{"compound": "Sr2Ca2Mn3O9", "space_group": "Imm2", "system": "double counting: following, kelvin: 600", "method": "PBEsol+DMFT at 600 K, paramagnetic", "paramagnetic DMFT band gap [eV]": 2.2, "largest persistent on-site moment along one axis in the paramagnetic DMFT solution [Bohr magnetons]": 4.7, "largest equal-time local moment ⟨m_z²⟩^(1/2) from dynamical mean-field theory (DMFT) [Bohr magnetons]": 4.75}
{"compound": "Co3 Ni1", "space_group": "Pnma", "system": "double counting: fixed, kelvin: 600", "method": "PBEsol+DMFT at 600 K with a fixed double counting, paramagnetic", "paramagnetic DMFT band gap [eV]": 0.0, "m*/m_DFT from DMFT": 2.2, "coefficient of the T-linear electronic heat capacity per formula unit in DMFT [mJ/(mol K²)]": 60.5, "largest persistent on-site moment along one axis in the paramagnetic DMFT solution [Bohr magnetons]": 0.8, "largest equal-time local moment ⟨m_z²⟩^(1/2) from dynamical mean-field theory (DMFT) [Bohr magnetons]": 1.63}
{"compound": "half-Heusler MnNiSb", "system": "double counting: fixed, kelvin: 600", "method": "PBEsol+DMFT at 600 K with a fixed double counting, paramagnetic", "paramagnetic DMFT band gap [eV]": 0.0, "largest persistent on-site moment along one axis in the paramagnetic DMFT solution [Bohr magnetons]": 3.7, "largest equal-time local moment ⟨m_z²⟩^(1/2) from dynamical mean-field theory (DMFT) [Bohr magnetons]": 3.85, "experimental value": "MnNiSb (C1_b half-Heusler, F-43m): band gap 0 eV (metallic, no gap)"}
{"compound": "As1 Co4 Ga1 Mn2", "space_group": "P4/mmm", "system": "double counting: fixed, kelvin: 600", "method": "PBEsol+DMFT at 600 K with a fixed double counting, paramagnetic", "paramagnetic DMFT band gap [eV]": 0.0, "largest persistent on-site moment along one axis in the paramagnetic DMFT solution [Bohr magnetons]": 3.4, "largest equal-time local moment ⟨m_z²⟩^(1/2) from dynamical mean-field theory (DMFT) [Bohr magnetons]": 3.60}